DFT results

Task: estimate the r²SCAN+rVV10 result for one F atom on free-standing graphene with a six-atom hole (one ring) whose 6 rim atoms each carry one H (remark: r2SCAN+rVV10 missed the one such barrier measured; the top is no saddle, but the path's highest minimum).
Answer: relative energy ΔE at the permeation TS (vs. free atom) -2.75 eV and energy relative to ½ F2 (at the transition state for passing through) -1.91 eV

Q: What does rev-vdW-DF2 on r²SCAN+rVV10 geometries give for one K atom on free-standing monolayer 1T-PtSe2 with one Pt vacancy (remark: the same calculation in r2SCAN+rVV10 missed its lab check; the highest hop lies on one face, not in the crossing)?
A: The E$_{TS}$ (through-sheet penetration, free atom = 0) is -1.16 eV and the transition-state energy for passing through the sheet, relative to an adatom on the pristine sheet is 0.63 eV.